| Crystal | Symmetry | System | Functional | Remark | Result |
|---|---|---|---|---|---|
| SiH₂I₂ adsorbed on the clean, buckled-dimer Si(100)-p(2×2) surface | - | coverage 0.85 per nm², reacted: split into SiH2I (on Si) and I (on Si), 1 I-Si bond opened | HSE06-D3//r2SCAN+rVV10 | the same calculation in r2SCAN+rVV10 missed its lab check; other products may be lower | reactive adsorption energy from the gas (negative if exothermic) -3.33 eV |
| gaseous ZnEt2(SMe2)⁺ | - | doublet, cation of: (dimethyl sulfide)diethylzinc | ωB97X-D3(BJ) | - | vibrational zero-point energy 5.602 eV |
| a-SiBCN (8 at.% H, Si₂₈B₂₄N₅₄C₈H₁₀ supercell) | - | reaction B-N + NH3 → B-NH2 + H-N of one molecule with one B-N bond, at one 1.58 Å bond picked as typical, with the attacked B bonded to 3 N, and the leaving N to 3 B and 1 Si at angles of 103°, 106° and 136° to the bond, at the transition state | r2SCAN+rVV10 | the glass is a bond-switching model | Bader charge on B at the site of attack 2.29 e; Bader effective charge of the departing N atom -2.20 e; Bader charge of the nitrogen from the molecule -1.65 e; partial charge (Bader) on the transferred H 0.52 e |
| wurtzite ZnO | - | (0001) film at 0% biaxial strain | r2SCAN+rVV10 | not checked against measurements | stiffened longitudinal acoustic velocity along c 6.50 km/s |
| amorphous In-Ga-Zn oxide (In:Ga:Zn = 3:1:2) | - | O atom (bonded to 3 In; 3.48 Å from the defect) at interstitial H (charge +1; as a hydroxyl; nearest metals Zn at 2.5 Å, Ga at 2.5 Å, In at 2.6 Å, In at 2.8 Å and In at 2.9 Å) | DFT (r2SCAN) | such values missed their lab check; a learned potential made the glass | C_Q(¹⁷O) 3.77 MHz; quadrupolar asymmetry 0.49 |
| amorphous In-Ga-Zn oxide (In:Ga:Zn = 4:2:3) | - | In atom (with a share of the trapped electrons; neighbours O at 2.08, 2.11 and 2.13 Å; nearest metal Zn at 2.63 Å; 3.43 Å from the defect) at interstitial H (charge -1; as a hydroxyl; nearest metals Zn at 2.3 Å, Zn at 2.3 Å, Zn at 2.5 Å, In at 2.7 Å and In at 3.1 Å) | DFT (r2SCAN) | not checked against measurements; a learned potential made the glass; it may ionize in a larger cell; metals trap two of the electrons, and in HSE06 such forms are almost never as stable as charge +1; without the cell's charged background, about 0.2 eV higher per unit of positive charge; with the core hole its sign may differ | initial-state chemical shift of the In 1s binding energy from its mean in the defect-free film -0.25 eV; initial-state In 1s core-level binding energy shift relative to the same atom in the defect-free structure -0.03 eV |
| AlH3(N(CH3)3) adsorbed on Al-terminated θ-CuAl2(001) precovered with 15.7 Al per nm² | - | 1.46 nm² cell | rev-vdW-DF2 | - | sum of net atomic Bader charges over the adsorbate -0.45 e; work function change upon adsorption, ΔΦ -0.95 eV; ω_max of the adsorbate (harmonic) 3046 cm^-1 |
| zinc-blende gallium phosphide | - | Ru-for-Ga substitution (Ru_Ga), with the pure elements as reservoirs | r2SCAN with HSE06 band edges | not checked against measurements | E_form (E_F at midgap) 1.76 eV; favoured charge state with the Fermi energy at the middle of the band gap 0.00 e |
| the gas-phase reaction Hf(CH3)2Cp2 + B(OH)(OSiH3)2 → Hf(OB(OSiH3)2)(CH3)Cp2 + CH4 | - | second reactant: a molecular model of boron's hydroxyl; surface modeled: silica | transition-state theory with Eckart tunneling on ωB97M-V//ωB97X-D3(BJ) | not checked against measurements | log10 k at 100 °C (high-pressure limit, k in cm³ molecule⁻¹ s⁻¹) -20.8; log10 k at 200 °C (high-pressure limit, k in cm³ molecule⁻¹ s⁻¹) -20.1; log10 k at 300 °C (high-pressure limit, k in cm³ molecule⁻¹ s⁻¹) -19.7; log10 k at 400 °C (high-pressure limit, k in cm³ molecule⁻¹ s⁻¹) -19.3 |
| Nb₂O₅ glass | - | one Ar atom, at one cell's lowest site, centred 2.72 Å from the nearest atom of the undisturbed glass, closest contact Ar to O 2.87 Å, at rest | r2SCAN+rVV10 | a learned potential made the glass | ω_harm of the guest (highest mode, fixed host) 160 cm^-1; 2nd highest harmonic vibrational wavenumber of the guest in the rigid glass 130 cm^-1; 3rd highest harmonic vibrational wavenumber of the guest in the rigid glass 90 cm^-1 |
| tetragonal (P42/nmc) HfO₂ doped with 6.25 at.% Si (cation basis) | - | clamped to the polar phase's (001) plane at +2% biaxial strain, in its own lowest orientation, one quasi-random Hf30Si2O64 cell | DFT-LDA | not checked against measurements; the tetragonal cell is distorted, and is tetragonal only on average | mean optical dielectric constant 4.94 |
| the reaction Ru(EtCp)(dmpd)* → Ru(cyclo[C(CHCH3)CHCHCHCH])(dmpd)* + H* on Ru(0001) precovered with 5.0 H per nm² | - | 1.59 nm² cell, dmpd: 2,4-dimethylpentadienyl | RPBE//rev-vdW-DF2 | the search may have missed a lower arrangement of the layer | coverage-induced shift of the transition-state energy from its clean-surface value, both relative to the gas phase 0.11 eV |
| NiCuSb₂ | P-3m1, #164 | averaged over orientations, single crystal with fully diffuse surfaces | RPBE + a Boltzmann size-effect model | not checked against measurements; its bulk resistivity comes from a calculation that missed its lab check | 295 K resistivity of a 5 nm-thick film 23.8 μΩ cm; 295 K resistivity of a 10 nm-thick film 17.9 μΩ cm; 295 K resistivity of a 20 nm-thick film 14.7 μΩ cm; 295 K resistivity of a 50 nm-thick film 12.7 μΩ cm |
| Hf adatom on CrB-structured HfAl(001) with mixed Al–Hf termination | - | ideal cut | PBEsol + transition-state theory with r2SCAN vibrations | the same calculation in r2SCAN missed its lab check on pure metals' adatoms; its lowest form is Hf on Al's site plus Al adatom; this ideal face wouldn't be stable in equilibrium | lg D_defect (D in cm²/s, 300 °C, along [100]) -14.9 |
| solid B3N3H3Br3 (SMILES BrB1NB(Br)NB(Br)N1) | - | molecular crystal, space group Pnma, 4 formula units per primitive cell | r2SCAN-D4//rev-vdW-DF2 | the same calculation in rev-vdW-DF2 missed its lab check on differences between like compounds; melting and decomposition are ignored | log₁₀[p_vap(25 °C)/Pa] 0.6; log₁₀[p_vap(50 °C)/Pa] 1.7; log₁₀[p_vap(100 °C)/Pa] 3.4; log₁₀[p_vap(150 °C)/Pa] 4.7; temperature at which the vapour pressure of the solid reaches 1 Torr 334 K |
| Ru at an Ta site in a-Ru₅₀Ta₅₀ | - | mean over sites | RPBE on r2SCAN geometries | not checked against measurements; a learned potential made the glass; only 2 sites gave a value; sites were chosen for an easy hop of the host's atom | vacancy exchange barrier with a neighboring Ta vacancy 1.55 eV |
| amorphous phase of In-Ga-Zn-O with 5:1:6 cation stoichiometry | - | O atom (bonded to 2 In and 2 Zn; 3.88 Å from the defect) at an O vacancy (charge 0; the missing O was bonded to 2 In and 2 Zn; nearest metals Zn at 2.1 Å, In at 2.3 Å, Zn at 2.3 Å, In at 2.5 Å and Zn at 2.9 Å) | LAK on r2SCAN geometries | such values missed their lab check; a learned potential made the glass; it may ionize in a larger cell | C_Q(¹⁷O) 2.69 MHz |
| β-gallium oxide | - | Pt-for-Ga substitution (Pt_Ga), on the Ga site with 6 O neighbours at a mean 2.00 Å, net spin 0 μB at charge +1 and 1 μB at charge 0 | HISS | the host also self-traps holes; such barriers missed their lab check, and real ones can be far lower | ΔE_b for hole capture, q = 0 (classical, from potential energy curves along the configuration coordinate) 0.93 eV; Marcus barrier for hole capture in charge state 0 0.85 eV |
| InGaZnO4 | P2/m | N on O's site next to Zn on Ga's site, Ga and Zn ordered in rows, charge +1, spin 1/2, on the O site with 2 Ga and 2 Zn at a mean 1.99 Å, about Cs symmetry, nucleus: In with 5 O at 2.10 to 2.17 Å, 4.1 Å from the atom with the most spin, mean of 2 alike | hybrid DFT (HSE06) | this charge is never the stable one | ¹¹⁵In nuclear quadrupole coupling constant 270 MHz; η_EFG 0.50; ∫(ρ↑ − ρ↓) dV over the atom's Voronoi cell 0.001 electrons |
| the reaction WF* + H* → W* + HF* on W(110) | - | - | RPBE//rev-vdW-DF2 | this method puts whole depositions too far uphill | ΔE_rxn (species adsorbed separately) 2.31 eV |
| H_i near the a-Al₂O₃/a-InGa₃Zn₂O₈ interface | - | 0.6 Å into the amorphous InGa3Zn2O8 from interface 1, bonded to 1 O at charge +1, bonded to 1 Ga + 1 Zn at charge -1 | HISS | one site in one model; one charge is only metastable; the H stays a proton, with its electrons on the stack's own atoms; not converged with the cell's size; the same calculation in HSE06 missed its lab check | ε(+1/0) − E_VBM, a-InGa₃Zn₂O₈ 6.01 eV |
| an isolated pair of neutral Mg and Sc atoms | - | lowest electronic state found, relative to the separate atoms | scalar-relativistic MP2 | not checked against measurements; less sure, as one determinant describes the pair poorly | interaction energy ΔE_int at 1 Å 72.32 eV; interaction energy ΔE_int at 1.1 Å 49.41 eV; interaction energy ΔE_int at 2.4 Å 1.542 eV; interaction energy ΔE_int at 2.6 Å 1.276 eV; interaction energy ΔE_int at 2.8 Å 0.724 eV |
| one N2 molecule on free-standing monolayer h-BN with a ten-atom hole (two fused rings) whose 8 rim atoms each carry one H | - | the relaxed defect's two sides differ, and one is called the upper, in its physisorption well on the upper side | r2SCAN+rVV10 | - | height of its centre of mass above the sheet's mid-plane 2.29 Å; lateral distance of the center of mass from the defect center 0.56 angstrom; acute angle between the molecule's axis and the sheet's normal 13 degrees; Bader charge of the molecule -0.01 e; shortest N(molecule)–H(sheet) distance 2.70 angstrom; shortest distance from the molecule's N to the sheet's N 3.31 Å |
| amorphous In-Ga-Zn oxide (In:Ga:Zn = 5:1:3) | - | In atom (bonded to 5 O and 1 H; to 6 O without the defect; 2.33 Å from the defect) at an O vacancy holding one H (charge +1; as H on metal; the missing O was bonded to 2 In and 2 Zn; nearest metals Zn at 1.7 Å, In at 2.5 Å, In at 2.7 Å, Zn at 2.8 Å and Ga at 3.1 Å) | DFT (r2SCAN) | such values missed their lab check, which had only other elements; a learned potential made the glass; includes a lasting rearrangement of the glass; the sign means little, as η is near 1 | ¹¹⁵In quadrupole coupling C_Q (eQV_zz/h) 215 MHz; quadrupolar asymmetry 0.98 |
| HfO₂ (polar orthorhombic Pca2₁) doped with Eu on 12.5% of the cation sublattice and charge-balanced by vacancies on 3.12% of O sites | - | stress-free, one quasi-random Hf28Eu4O62 cell, single domain, axis 1 the long one and 3 along the polarization as counted from fluorite | DFT (r2SCAN) | not checked against measurements | d33 -1.0 pm/V; d31 -0.7 pm/V; d32 -2.4 pm/V; d15 1.0 pm/V; d24 7.9 pm/V; d33,f (clamped film, along c) -2.05 pm/V |
| CH₃C(O)CHCHCHCH* + O* → CH₂C(O)CHCHCHCH* + OH* on Rh(111) | - | - | harmonic transition-state theory on optB88-vdW//rev-vdW-DF2 | the same calculation in rev-vdW-DF2 missed its lab check on barriers; the barrier may be too low, as DFT didn't follow the whole path | log10 of the forward rate constant in s⁻¹ at 200 °C, per site at unit coverages 2.5; log10 of the forward rate constant in s⁻¹ at 300 °C, per site at unit coverages 4.3; log10 of the forward rate constant in s⁻¹ at 400 °C, per site at unit coverages 5.6; log10 of the backward rate constant in site⁻¹ s⁻¹ at 300 °C and unit coverages 4.5 |
| acid-assisted Si–Br hydrolysis of SiH₃-Br in water (acid: H₃O⁺) | - | 3 further explicit waters, etchant at 1 mol/L, associative path | B3LYP-D4/C-PCM | this method missed its lab check; rough, as its top isn't a saddle; probably too high, as the hydronium must stay beside the bond | rise in G at 25 °C evaluated between the same two points as the ωB97M-V barrier 55.5 kJ mol⁻¹ |
| thermal ALD of MoSi2 on Si-terminated tetragonal MoSi2(112) from Mo(N(CH3)2)4, then SiH3N(CH3)2 | - | doses: 10 Pa for 2 s then 100 Pa for 10 s, with 5 s purges | a mean-field microkinetic model on r2SCAN+rVV10//rev-vdW-DF2 (worse than guessing on published processes) | this model missed its lab check; growth from the precursor alone may be false; the model has no sink for the precursor's carbon, so any that stays limits growth; saturation is unsure, as dense layers rebuild the surface; unlimited, CVD-like growth from an endless supply of gas, with solid Mo2C favoured | net per-cycle Mo growth at 400 °C 1100 atoms/nm²; net per-cycle Si growth at 400 °C 2300 atoms/nm² |
| SiO₂ (amorphous, 4.1 surface OH per nm²) | - | Zr atom (in C8H26N4Zr; bonded to 4 N, and to 2 O of the surface) of reacted Zr(NMe2)4 (turned into C8H26N4Zr (with H2 from the slab, on O)), coverage 0.69 per nm² | HSE06 ΔSCF on r2SCAN+rVV10 geometries | its lab check passed, but had no case like this; one small patch, and a learned potential made the glass; the surface is metastable, as it has a lower form; its calibration, in a metal, may not carry over; other products may be lower; less sure for a transition metal in a compound | Zr 3d5/2 binding energy (referenced to the vacuum level of the adsorbate-free surface, calibrated to one measured line) 186.57 eV |
| borophosphosilicate glass with three B and two P to 14 Si (modelled as Si28B6P4O75) | - | one Cl2 molecule, at one cell's bottleneck, in a ring of 5 Si, 1 B, 1 P and 7 O atoms, centred 2.19 Å from the nearest atom of the undisturbed glass, closest contact Cl to B 2.56 Å, at the transition state | r2SCAN+rVV10 | the glass is a bond-switching model | ω_harm of the guest (highest mode, fixed host) 540 cm^-1; 2nd highest harmonic vibrational wavenumber of the guest in the rigid glass 260 cm^-1; 3rd highest harmonic vibrational wavenumber of the guest in the rigid glass 190 cm^-1; 4th largest harmonic wavenumber of the guest species with the host immobilized 170 cm^-1; 5th largest harmonic wavenumber of the guest species with the host immobilized 160 cm^-1 |
| ordered Hf₀.₅Zr₀.₅O₂ | Pc, #7 | Ga-for-Hf substitution (Ga_Hf), net spin 1 μB at charge -2 and 0 μB at charge -3 | DFT (r2SCAN) | one charge is never the lowest (negative U); the same atoms are lower as another defect; from an extrapolated curve; such values missed their lab check | E_rel (q = -3, from the q = -2 geometry) 0.82 eV; dimensionless Huang–Rhys coupling constant S for the defect relaxing in charge state -3 from its charge -2 geometry 31 |
| Cs | Im-3m | - | PBEsol + Boltzmann transport with electron-phonon scattering | the same calculation in r2SCAN missed its lab check on Hall coefficients for a constant mean free path | low-field ordinary Hall constant at 295 K (positive if hole-like) -6.21 ×10⁻¹⁰ m³/C; phonon-limited μ_H(295 K) 21 cm2/V·s |